DFT results

V_Ca^0 (5-fold site) in Ca2Ge2Mn [C2/m, No. 12] (30-atom supercell, elemental reference states) was studied in MACE-MPA-0 (machine-learned potential), where its defect formation enthalpy ΔHf equals 2.21 eV.
V_O^0 (site 1 of 3) in As2BaMnO8 [C2/m, No. 12] (36-atom supercell, elemental reference states) was studied in GGA-PBEsol (remark: not the ground state), where its defect formation enthalpy ΔHf equals 2.01 eV.
V_Ca^0 in CaNi5 [P6/mmm, No. 191] (in the nickel-rich limit, using a cell of 36 atoms) was studied in r²SCAN, where its defect formation enthalpy ΔHf equals 2.80 eV.
Within r2SCAN+D3(BJ), V_In^0 (site 2 of 2) in I6In2KY [R3, No. 146] (30-atom supercell, elemental reference states) (remark: doubtful: it includes the strain energy of another functional's geometry) is found to have a defect formation enthalpy ΔHf of 1.06 eV.
Within GGA-PBEsol, V_Pb^0 in double perovskite CoO6Pb2Te [C2/m, No. 12] (30-atom supercell, elemental reference states) is found to have a defect formation enthalpy ΔHf of 2.26 eV.
Within HSE06+D3(BJ), a neutral Cl vacancy in ZrBr2Cl [Amm2] (32-atom cell, from the pure elements) (remark: doubtful: it includes the strain energy of another functional's geometry) is found to have a defect formation enthalpy ΔHf of 4.66 eV.
V_La^0 (next to 3 Pd and 4 Pt) in La4Pd3Pt [Pmm2, No. 25] (32-atom supercell, elemental reference states) was studied in HSE (remark: doubtful: it includes the strain energy of another functional's geometry), where its defect formation enthalpy ΔHf equals 2.94 eV.
V_Al^0 (next to 4 N) in Al3Ga3N5P [Cm, No. 8] (36-atom supercell, elemental reference states) was studied in r2SCAN+SOC (remark: doubtful: it includes the strain energy of another functional's geometry), where its defect formation enthalpy ΔHf equals 7.55 eV.
Within HSE, V_Te^0 (site 3 of 4) in ordered Cd0.125Zn0.875Se0.25Te0.75 [Pmm2, No. 25] (32-atom supercell, elemental reference states) (remark: doubtful: it includes the strain energy of another functional's geometry) is found to have a defect formation enthalpy ΔHf of 2.98 eV.
Within r²SCAN, a neutral Ag vacancy (site 4 of 5) in Ag12InAl3 [P4/mmm] (32-atom cell, from the pure elements) is found to have a defect formation enthalpy ΔHf of 0.66 eV.
Within r²SCAN, V_C^0 in CCrN4Ti4 [R-3m, No. 166] (40-atom supercell, elemental reference states) is found to have a defect formation enthalpy ΔHf of 1.31 eV.
Within rev-vdW-DF2, F_i^0 in As5In7Sb2 [Cm, No. 8] (42-atom supercell, elemental reference states) (remark: doubtful: it includes the strain energy of another functional's geometry) is found to have a defect formation enthalpy ΔHf of -2.50 eV.
Within GGA-PBEsol, Rh_Hf^0 in HfInRhRu [F-43m, No. 216] (32-atom supercell, elemental reference states) is found to have a defect formation enthalpy ΔHf of 3.08 eV.
Within GGA-PBEsol, Pt_S^0 (site 5 of 5) in ordered SnPtS3.5Te0.5 [Cm, No. 8] (24-atom supercell, elemental reference states) is found to have a defect formation enthalpy ΔHf of 2.01 eV.
Within HSE, V_Co^0 in CoMnPd6 [P4/mmm, No. 123] (32-atom supercell, elemental reference states) (remark: doubtful: it includes the strain energy of another functional's geometry) is found to have a defect formation enthalpy ΔHf of 2.50 eV.
Within r²SCAN, V_Ge^0 (site 2 of 2) in AsGe5La8 [I-4, No. 82] (28-atom supercell, elemental reference states) is found to have a defect formation enthalpy ΔHf of 3.09 eV.